Simulation summary

At the optB88-vdW level, the (101) surface of Y2Sc4Sn3O2 [I4/mmm] (8.5 Å film) shows an electron affinity of 2.54 eV.
According to LDA, a 2D sheet of In2S3 (indium(III) sulfide) [No. 8] (2-layer-thick film) (remark: doubtful) has an electron affinity of 5.38 eV.
At the PBEsol level, the (101) facet of BaZnSe2 [No. 84] (film thickness 8.5 Å) shows an electron affinity of 3.12 eV.
At the HISS level, the (10-10) facet of CsVMo2O8 [No. 164] (film thickness 4.9 Å) shows an electron affinity of 3.75 eV.
At the sX-LDA level, the (10-10) facet of CsKNa2Te2 [No. 164] (film thickness 13.9 Å) shows an electron affinity of 2.86 eV.
According to PBEsol, the (11-20) facet of LuTlS2 [No. 166] (film thickness 3.9 Å) has an electron affinity of 3.22 eV.
As measured, ZnO (P63mc) has an electron affinity of 4.5 eV. At the r²SCAN+D4 level, the (010) facet of ZnO (zinc oxide) [No. 61] (film thickness 9.6 Å) shows an electron affinity of 4.44 eV.
At the HSE06 level, the (010) surface of Al2B2N3As [Cm] (6.6 Å film) shows an electron affinity of 3.21 eV.
At the HSE06 level, the (11-20) facet of CsGeSbBr6 [No. 149] (film thickness 3.6 Å) shows an electron affinity of 3.43 eV.
According to r²SCAN+D4, the (100) facet of Rb3AuI2 [No. 139] (film thickness 10.2 Å) has an electron affinity of 1.78 eV.
At the HSE06 level, the (001) facet of Ca2PN3 [No. 64] (film thickness 16.8 Å) shows an electron affinity of 1.22 eV.
At the r²SCAN level, the (001) facet of MgB4 (magnesium tetraboride) [No. 62] (film thickness 7.4 Å) shows an electron affinity of 3.64 eV.
At the HSE06 level, the (010) facet of In2Ga3As3Sb2 [No. 8] (film thickness 4.2 Å) shows an electron affinity of 3.53 eV.
At the PBEsol level, a (010) thin film of LuYO4 (~7 Å thick, indexed on the ordered crystal's axes, outermost Lu replaced by Sc) shows an electron affinity of 1.61 eV.
At the PBEsol level, the (100) facet of Rb2KOCl [No. 63] (film thickness 4.1 Å) shows an electron affinity of 0.98 eV.
At the BEEF-vdW level, the (11-20) facet of Ga3AlPSb3 [No. 156] (film thickness 10.5 Å) shows an electron affinity of 4.08 eV.